Calculated properties

clean GaN(10-10) surface with an adsorbed Ni_4 cluster, lowest in energy among the heaped or upright isomers; r2SCAN+rVV10; net spin magnetisation of the cluster by Hirshfeld partitioning 3.6 Bohr magnetons
H interstitial in 1:2:4 (Al:Sn:Zn) amorphous Al-Sn-Zn oxide; HSE (remark: a learned potential made the glass; not checked against measurements; the RPA puts such levels lower in energy); standard deviation across defect sites of the +1/-1 thermodynamic transition level (non-hydride configurations excluded at charge -1) 0.25 eV
p(2×2)-O on Ru(0001) at a quarter monolayer in hcp hollows, band of the symmetric C-H stretch of CH3 bonded to O (one mode per cell) at the reacting site after the step MeOH → OMe* + H* (MeOH dissociates at a bond to H), 1.0 nm² surface cell; r2SCAN+rVV10 (remark: not checked against measurements; the product may have lower forms); out-of-plane IR intensity per cell 18 km/mol
CH3CH2OH* → CH3CHOH* + H* on Ir(111) precovered with 2.9 PF3/nm², supercell area of 1.03 nm²; r2SCAN+rVV10//rev-vdW-DF2 (remark: the same calculation in rev-vdW-DF2 missed its lab check on clean surfaces' barriers); activation energy (Ea) relative to the adsorbed reactant state 0.70 eV; Ea,rev (from separately adsorbed products) 1.03 eV; ΔΔE_TS (covered − clean, each vs. gas phase) -0.03 eV
Hf at a Σ = 11 (332)[1-10] symmetric tilt GB in body-centred cubic Mo, 0.93 nm² per solute atom; GGA-PBEsol (remark: only its sign in r2SCAN was checked against measurements); Rice-Wang strengthening energy per solute atom (positive = strengthening, negative = embrittling), solute in its most stable site on either fracture surface -0.21 eV
germanium (space group Fd-3m) substitutionally doped with oxygen to 6.8×10²⁰ atoms/cm³ (1.56 atomic percent), periodic array of neutral dopants, at the undoped r2SCAN lattice, site symmetry mm2, no spin-orbit coupling, conduction band edge taken at L; r²SCAN (remark: not checked against measurements; another form is close in energy, and other methods may prefer it; a negative gap means that bands overlap; its carriers are neither clearly free nor bound); calculated E_LUMO − E_HOMO of the doped cell over the sampled k-points -0.111 eV
RhAl in Pm-3m, free-standing 0.43 nm thick (111) film, 5 atomic layers, both faces Al-terminated, 300 K, current along [10-1]; PBEsol + non-self-consistent spin-orbit coupling on rescaled r2SCAN geometries (remark: not checked against measurements); ballistic electrical conductance per unit width with a rigid -0.2 eV shift of the Fermi level 6.09 G₀/nm; ballistic electrical conductance per unit width with a rigid -0.1 eV shift of the Fermi level 4.48 G₀/nm; ballistic electrical conductance per unit width with a rigid +0.1 eV shift of the Fermi level 3.71 G₀/nm; ballistic electrical conductance per unit width with a rigid +0.2 eV shift of the Fermi level 3.04 G₀/nm
(110) ZnF2, ligand transfer F* + SiCl3(CH3) → Cl* + SiFCl2(CH3), which hands Cl to a top Zn atom (originally bonded to 5 F), 1.65 nm² supercell; transition-state theory on r2SCAN+rVV10 (remark: this method missed its lab check on barriers); lg(r/s⁻¹) per free surface site at 150 °C, starting from the gas at a pressure of 1 Torr 2.2; lg(r/s⁻¹) per free surface site at 250 °C, starting from the gas at a pressure of 1 Torr 1.9; lg(r/s⁻¹) per free surface site at 350 °C, starting from the gas at a pressure of 1 Torr 1.6; log10 of the rate constant (s⁻¹) from the adsorbed state at 150 °C 2.3; log10 of the rate constant (s⁻¹) from the adsorbed state at 250 °C 4.1; log10 of the rate constant (s⁻¹) from the adsorbed state at 350 °C 5.4
scission of the Si-N bond of SiH(OH)2-NHSiH3 (a Si3N4 model cluster) by H2F3⁻ in aqueous solution, with 3 extra explicit water molecules and 1 M etchant, via an associative route; PBE0-D3(BJ)/SMD//B3LYP-D4 (remark: this method missed its lab check; ωB97M-V's Si-N barriers are far below those from measured etch rates); activation free energy at 25 °C (largest rise from the reactants or any earlier minimum) 47.7 kJ/mol; log10 of the Eyring rate constant per bond (s⁻¹) at 25 °C and 1 M etchant 4.4
initially bare TiN(111), ending in Ti, then modified (N replaced by 3 Cl: 1.1 per nm²), recoil ejection of Cl from the surface, topmost Cl, bonded to 3 Ti atoms of the slab, initial velocity along the outward normal, 0.93 nm² supercell, T = 0 K; PBEsol on r2SCAN geometries (remark: not checked against measurements); frozen-geometry removal energy E_rem of neutral Cl 5.37 eV
interstitial oxygen in amorphous gallium zinc oxide (Ga:Zn = 1:2), at a site where it rests at charge 0 as a peroxide ion, with O bonded to Ga at 1.97 Å, Zn at 2.29 Å, and O bonded to Zn at 2.05 Å, Ga at 2.11 Å, Zn at 2.21 Å, Fermi level at the conduction band minimum, against ½O2; HISS (remark: a learned potential made the glass; not checked against measurements, and a related check on crystals missed; a single hole may be bound too weakly; one site in one model); formation energy of the defect in the -1 charge state -0.48 eV
a-InGaZnO4, O atom (bonded to 3 In and 1 Ga; 3.81 Å from the defect) at an O vacancy with one H 2.7 Å away (charge -1; as H on metal; the missing O was bonded to 1 In and 3 Zn; the metals nearest to the vacant site are In at 1.4 Å, Zn at 2.2 Å, Zn at 2.4 Å, Zn at 3.0 Å and In at 3.2 Å); LAK on r2SCAN geometries (remark: such values missed their lab check; a learned potential made the glass; metals trap two of the electrons, and in HSE06 such forms are almost never as stable as charge +1; includes a lasting rearrangement of the glass); oxygen-17 quadrupolar coupling C_Q -1.46 MHz
baddeleyite (zirconium oxide), Ba_{Zr} defect, total magnetic moment 1 μB for q = -1 and 0 μB for q = -2; r²SCAN (remark: one charge is never the lowest (negative U); such values missed their lab check); Franck–Condon shift dFC in charge state -1, from the geometry of charge state -2 0.79 eV; S (q = -1, from the q = -2 geometry) 25; effective harmonic phonon energy of the q = -1 potential energy curve in the -1/-2 configuration coordinate diagram 24 meV; Franck–Condon shift dFC in charge state -2, from the geometry of charge state -1 1.39 eV; S (q = -2, from the q = -1 geometry) 44; effective harmonic phonon energy of the q = -2 potential energy curve in the -1/-2 configuration coordinate diagram 27 meV
Cu_Ni substitutional defect at the NiAl(110)/Ru(0001) coincidence-lattice interface, substitutional solute on the most compressed Ni site, one solute atom per 0.93 nm² of interface, 8:15 surface-cell coincidence, in-plane rotation of 30°, in-plane strains of -0.2% and -2.2% in Ru; r²SCAN (remark: not checked against measurements; an idealized interface, with no sites tried inside the Ru); bulk-to-segregation-site energy difference for the solute, substitutional in bulk NiAl as reference (negative = exothermic segregation) 0.01 eV
regular O atom near the interface of SiO2 on Si0.5Ge0.5(001) strained to Si, 0.5 Å into the amorphous SiO2 from interface 1, total charge +1, reaction: H in a bond of the channel → H on the interface's O; r2SCAN + transition-state theory with a kT/h prefactor (remark: one path at one site in one model; not checked against measurements); log10 k_−1 (k_−1 in s⁻¹, reverse step, ZPE-corrected) at 125 °C -0.5; log10 k_−1 (k_−1 in s⁻¹, reverse step, ZPE-corrected) at 400 °C 5.2
O vacancy occupied by a single H atom in amorphous In-Al-Zn-O (In:Al:Zn = 3:1:2), Q = 0, H coordination: 1 × Zn at 1.70 Å, 2 × In at 2.05, 2.40 Å, H to nearest O: 2.67 Å; r²SCAN (remark: a learned potential made the glass); QB(H) -0.47 e